Simulation summary

| crystal | system | method | remark | initial-state chemical shift of the boron 1s binding energy for one atom 5.0 Å from the centre of the defect, referenced to the perfect lattice [eV] |
|---|---|---|---|---|
| c-BAs | C-C pair (C_{As}–C_{As}), charge 0 | r2SCAN | such values missed their lab check, which had only other elements; one k-point can split like atoms by about 0.3 eV | -0.22 |